Simulation summary

cubic MoZn6 [Fm-3m] by PBEsol+DMFT => largest persistent d-electron local moment in the paramagnet 0.375 μB, largest instantaneous d-shell moment m_inst 1.708 μB, m*/m_band 1.247
Pb2Zr3O8 [C2/m] by mBJ => average electron effective mass 1.57 m_e
tetragonal LiSr2AuO4 [P4/mmm], (001) biaxial strain, ε = -2% by WC (remark: doubtful) => average electron effective mass 0.34 m_e
trigonal In5GaN3As3 [P3m1], external pressure of 20 GPa by rev-vdW-DF2 => electronic DOS in a window of about ±0.4 eV centered on the Fermi energy 0.263 states/eV per atom
CrOBrCl3 [P1] by DFT-HSE06 (remark: doubtful: a missing or small moment may come from starting with too little spin, or none) => calculated Eg (direct) 0.560 eV
monoclinic ScInC3N6 [Cm] by vdW-DF-cx (remark: doubtful: it includes the strain energy of another functional's geometry) => E_f -0.4 eV per atom
rhombohedral InIrF6 [R-3] by DFT-HSE06 => average electron effective mass 1.18 m_e
monoclinic HfPtS4 [P2/m] by rev-vdW-DF2 => V/N 20 Å³ per atom
L10 NiFe [P4/mmm], +2.25% shear strain between [001] and [110] by DFT-PBEsol => electronic DOS in a window of about ±0.2 eV centered on the Fermi energy 0.638 states/eV per atom, average electron speed at the Fermi level 4.482 10⁵ m/s, near-EF spin polarization -29.84 %, maximum site-projected spin moment 2.522 μB, strain energy per atom 2.411 meV per atom, shear stress σs 3.198 GPa; vs expt.: unstrained Fe0.5Ni0.5 (alloy, Fm-3m): ordered moment 2.6 μB (for Fe, neutron diffraction and magnetometry)
monoclinic Ge6Si5C5 [Cm] by DFT-r2SCAN => V/N 15 Å³ per atom
trigonal Mn2GeBr6 [P-31m] by vdW-DF-C09 => maximum site-projected spin moment 4.610 μB
rhombohedral Ti2V3Rh [R-3m] by SevenNet-0 (machine-learned potential) => E_f -0.3 eV per atom
monoclinic AgAuGa2O4 [C2] by r²SCAN+rVV10 (remark: doubtful: it includes the strain energy of another functional's geometry) => E_f -1.1 eV per atom
tetragonal Rb2TlLuCl6 [P4/mmm] by DFT-PBEsol => E_f -1.8 eV per atom
cubic Ti3Sb [Pm-3n] by DFT (LDA) => electronic DOS in a window of about ±0.2 eV centered on the Fermi energy 1.702 states/eV per atom
OsReO6, sheet, +0.8% biaxial strain in its plane by DFT-r2SCAN (remark: doubtful) => E_vac − EF 6.1 eV